Calculated properties

With r²SCAN, we obtain for CsNS2O4F2 (space group P21/c) a m_h* (4° from c) of 24 mₑ and a hole mass along the b-axis of 30 mₑ.
Calculations on intermetallic Ca₂Rh₃PdSn₄ (space group P4̄m2, tetragonal) with r²SCAN (remark: metallic, and in good metals electrons carry most of the heat) yield a B/G of 7.81, a longitudinal sound velocity v_L of 3.89 km s⁻¹, a transverse acoustic velocity of 1.29 km s⁻¹, a Debye velocity of 1.47 km s⁻¹, a Debye temperature (Θ_D) of 157 K and a minimum lattice thermal conductivity of 0.46 W/m·K.
With r2SCAN+rVV10, we obtain for C24H30Co2N4O16 (space group P-1) a net magnetization of 0.00 μB/atom.
With r²SCAN, we obtain for the ruthenium gallium germanide Ru₂GaGe (space group Fm3̄m, cubic) a plasma frequency of 7.02 eV, a root-mean-square Fermi velocity of 7.22 ×10⁵ m/s and a bulk resistivity × electron mean free path of 8.82 ×10⁻¹⁶ Ω m².
With r²SCAN, we obtain for TiP2S6 (space group Fdd2) a splitting of the top two valence bands of 0.12 eV.
With r²SCAN, we obtain for intermetallic ScPd₈Bi₂ (space group C2/m, monoclinic) a plasma frequency of 3.35 eV, a root-mean-square Fermi velocity of 4.13 ×10⁵ m/s, a bulk resistivity × electron mean free path of 20.0 ×10⁻¹⁶ Ω m², an ω_p,min of 2.96 eV, a maximum plasma energy ħω_p of 3.82 eV and a resistivity–mean free path product along the best axis of 15.9 ×10⁻¹⁶ Ω m².
With r2SCAN+U+rVV10, we obtain for the manganese gallium chloride MnGa₂Cl₈ (space group C2/m, monoclinic) a largest sphere-integrated spin magnetic moment of 4.50 μ_B.
With r2SCAN+rVV10, we obtain for Cd(C₂H₆OS)₂(SCN)₂ (space group P1̄, triclinic) a N 2p orbital occupancy per atom of 3.8, a DOS-weighted average of E − E_VBM over occupied N 2p states of -3.22 eV, a H 1s orbital occupancy per atom of 0.6, a DOS-weighted average of E − E_VBM over occupied H 1s states of -5.21 eV, a Cd 4d orbital occupancy per atom of 10 and a DOS-weighted average of E − E_VBM over occupied Cd 4d states of -6.79 eV.